DFT results

At the HISS level, a Fe dopant on a Ti site in rutile titania (M_tot = 4 μ_B at q = +2, M_tot = 3 μ_B at q = +1) (remark: one charge is never the lowest (negative U); the spin is unsure; a lower electronic state was found; the carrier changes its orbital on the way; depends on the cell's size; such barriers missed their lab check, and real ones can be far lower) shows a Marcus activation energy for electron capture by the defect in charge state +2 of 0.99 eV. According to HISS, a C dopant on a N site next to a B dopant on a Si site in β-silicon nitride (#176) (N sublattice position coordinated by 3 Si atoms, mean separation 1.73 Å, total spin magnetization 1 μB (charge state +1), 0 μB (charge state 0)) (remark: the carrier changes its orbital on the way; such barriers missed their lab check, and real ones can be far lower) has a Marcus hole-capture barrier, q = 0 of 0.00 eV. According to DD-r2SCAN, a Si vacancy defect next to a Mg dopant on a Si site in 4H-silicon carbide (#186) (kk configuration on Si sites, total magnetic moment 0 μ_B for q = 0 and 1 μ_B for q = -1, metastable configuration for q = -1) (remark: the same atoms are lower as another defect; the spin is unsure; may be a broken-symmetry spin state; other motions may carry the capture; such barriers missed their lab check, and real ones can be far lower) has a Marcus activation energy for electron capture by the defect in charge state 0 of 0.93 eV.